Computed values

FeB-type lanthanum monosilicide(102) / r2SCAN / E_surf: 1.0 J/m²
Ti4C3 (space group C2/m), dilute He solute / r2SCAN / E_sol(He_C): 1.79 eV / C-site substitutional solution enthalpy of He at solute saturation: 1.79 eV / ΔV per He-for-C substitution: 3.3 Å³ / binding energy E_bind of the He–vacancy pair (He on the C sublattice): -0.01 eV
Ta2S(001) (space group No. 57) / LDA / E_surf: 1.0 J/m²
Sc2GeS (space group No. 166), v_S^{0} center / r2SCAN / total magnetic moment change ΔM upon vacancy formation: 0.00 Bohr magnetons
Ba4As2I (space group No. 166) / r2SCAN+rVV10 (remark: the magnetic order is undecided) / maximum atomic magnetic moment μ_max: 0.02 Bohr magnetons / saturation magnetization: 0.02 T / absolute value of the spin polarization at EF: 1 %
Rb6Co2O7 (space group No. 14) / r2SCAN+U / formation energy from the elements: -1.4 eV/atom
LaCuW2O8 (space group P-1), N on O's site / the study of a defect (r2SCAN, against HSE06's band edges, with one trapped carrier's self-interaction removed) / E_f(defect) at EF = (EV + EC)/2 for the most favorable chemical potentials: 2.49 eV
Mg4CdTe5(11-20) (space group No. 156) / r2SCAN / E_surf: 0.3 J/m²
Sr6YRh(BO3)6 (space group No. 148) / DD-r2SCANH with spin-orbit coupling / computed band-gap energy: 6.0 eV
NiCu3Al6 (space group No. 156) / r2SCAN / average volume per atom: 14 Å^3/atom
W2Si(111) (space group No. 140) / r2SCAN / E_surf: 2.8 J/m²
Lu24Cu7FeO48 (space group No. 2) / r2SCAN+U (remark: the magnetic order is undecided) / magnetization M: 0.0 μ_B/atom
BTe (space group No. 194) / HSE06 / computed band-gap energy: 1.5 eV
SrSnO3 (strontium stannate) (space group No. 148) / r2SCAN / density ρ: 5.74 g/cm³ / energy relative to the most stable decomposition products: 64 meV per atom / cohesive energy: 5.13 eV/atom [measured: SrSnO3 (perovskite, Pnma): density = 6.434 g/cm³ (from unit-cell volume)]
La2Si3O9 (space group No. 176) / r2SCAN, of the electrons alone, at long wavelengths / optical anisotropy Δn: 0.010 / refractive index n: 1.726
Zn3Mo2O9(101) (space group No. 11) / the study of adsorption in HSE06 (starting from r2SCAN's structures) / OH adsorption energy (HSE06): 2.37 eV